Calculated properties

Within r2SCAN meta-GGA, a Si dangling bond (backed by three Si, a model of the Pb1 centre) near the interface of structural model 3 of the Si(001)/SiO2 interface (1.0 Å into the Si from interface 1, total charge -1, reaction: Si-H → bare Si + H in a nearby bond) (remark: one path at one site in one model; the bonds that change differ from those named; the same calculation in HSE06 missed its lab check) is found to have a reverse barrier of 0.23 eV.

The etch step (*O)SiF3 + HF(g) + NH3(g) → *OH + NH3(g) + SiF4(g) (HF breaking the last Si-O back bond, with NH3 as the proton's relay; once the site has reacted with 1 HF) on a-SiO2, surface OH number density = 4.1 per nm² (site with one Si atom initially bonded to three F (1.56, 1.57, 1.57 Å) and one O (1.59 Å), 1.45 nm² surface cell) was studied in ωB97M-V//r2SCAN+rVV10 with a CCSD(T) cluster correction (remark: r2SCAN+rVV10 missed its lab check on barriers; a barrierless path may exist; a higher saddle may lie on the way; one patch of a glass that a learned potential made; one site of one small amorphous model; the product is barely a minimum; the saddle covers only a later part of the step; the saddle covers only part of the step; the surface is metastable, as it has a lower form), where its reverse barrier (from the adsorbed products) equals 0.06 eV.

Within RPBE, a silicon dangling bond back-bonded to three silicon atoms near the interface of HfO2 with Si(001) (0.7 Å into the Si from interface 2, the lower (001) face of Si against HfO2, total charge 0, reaction: Si-H → H in one of that atom's back bonds) (remark: one path at one site in one model; the end is hardly a minimum; the products have a lower arrangement; the same calculation in HSE06 missed its lab check) is found to have a reverse barrier of 0.00 eV and a reaction energy (final less initial state) of 1.15 eV.

Within RPBE//r2SCAN+rVV10, the etch step (*Ge)2(*GeH)Ge(OH) + HCl(g) → (*Ge)(*GeH)GeCl(OH) + *GeH (HCl breaking the Ge-Ge back bond) on Ge(100)-2×1 with each dimer capped by one OH and one H and all OH aligned along one side of the row (the Ge atom with initial neighbours O 1.80 Å, Ge 2.44 Å, Ge 2.45 Å, Ge 2.52 Å, cleaving its 2.45 Å bond, 1.28 nm² slab cell) (remark: r2SCAN+rVV10 missed its lab check on barriers; a higher saddle may lie on the way; a lower path may exist; the saddle covers only a later part of the step; the saddle covers only part of the step) is found to have a reverse barrier of 1.61 eV.

The etch step (*Si)2SiBr2 + Br(g) → (*Si)SiBr3 + *Si• (Br• breaking the Si-Si back bond; once the site has reacted with 1 Br2) on Si(100)-(2×1), with one Br on each dimer atom (1.18 nm² cell) was studied in RPBE//r2SCAN+rVV10 (remark: r2SCAN+rVV10 missed its lab check on barriers; includes the strain of a crowded layer; its electronic state is in doubt; one ligand starts as a bridge to another atom; other bonds change too; semilocal DFT tends to lower or remove radicals' barriers), where its reverse barrier equals 1.39 eV.

Within RPBE//r2SCAN+rVV10, the etch step *Zn + *SH + HF(g) + H2O(g) → *Zn-F + H2O(g) + H2S(g) (HF turning SH into H2S, with H2O as the proton's relay) on zinc-blende ZnS(110), with one H2S for each top Zn, a third of them split into SH and H (1.22 nm² cell) (remark: not checked against measurements; a lower path may exist; the product is barely a minimum; the reference surface relaxed to a lower form) is found to have a reverse barrier (from the adsorbed products) of 0.00 eV.

The ligand transfer O* + GeF4 → O-GeF3* + F*, which hands F to a top Hf atom (originally bonded to 6 O) on bare monoclinic HfO2(-111) (1.31 nm² cell) was studied in r2SCAN+rVV10 (remark: not checked against measurements; a higher saddle may lie on the way; the saddle covers only a later part of the step; the saddle covers only part of the step), where its reverse barrier equals 0.00 eV.

an O vacancy near the interface of orthorhombic HfO2(100) on amorphous SiO2 (3.0 Å into the orthorhombic HfO2 from interface 1, total charge 0, reaction: among the atoms of the O vacancy + H2, a step that breaks Hf-H and forms Hf-H and Hf-H) was studied in r2SCAN+rVV10 (remark: one path at one site in one model; a more direct path may be much lower; a doubtful saddle; no saddle lies above both ends; not checked against measurements), where its reverse barrier equals 0.60 eV.

a C dangling bond (backed by three Si) near the interface of SiO2 on the polar faces of 4H-SiC (0.8 Å into the 4H-SiC from interface 2, the C face, (000-1), of 4H-SiC against SiO2, total charge +1, reaction: among the atoms of C-H + H on an anion, a step that breaks O-H and forms C-H) was studied in HISS (remark: one path at one site in one model; a more direct path may be much lower; the same calculation in HSE06 missed its lab check), where its reverse barrier equals 0.57 eV.

The etch step PF3(g) → F (on 1 Al) + PF2 (on 2 Al and 1 O) (PF3 breaking its P-F bond) on clean alpha-Al2O3 (1-102) (1.22 nm² slab model) was studied in rev-vdW-DF2//r2SCAN+rVV10 (remark: not checked against measurements; the path starts from an adduct; the saddle covers only a later part of the step; the saddle covers only part of the step), where its reverse barrier equals 0.15 eV.

Within LC-ωPBE, threefold-coordinated Ge atom bonded to two Ge and one O, close to the SiO2/Ge(001) interface (0.6 Å into the Ge from interface 1, total charge 0, reaction: Ge• + NH3 → Ge-NH2 + H) (remark: one path at one site in one model; the bonds that change differ from those named; the released atom ends up bonded, not free; not checked against measurements) is found to have a reverse barrier of 0.45 eV.

Within HSE06 hybrid DFT, a Ge dangling bond backed by two Si and one Ge near the interface of SiO2 on relaxed Si0.5Ge0.5(001) (1.4 Å into the Si0.5Ge0.5 from interface 1, total charge +1, reaction: Ge-H → bare Ge + H in a nearby bond) (remark: one path at one site in one model; this method missed its lab check) is found to have a reverse barrier of 0.50 eV.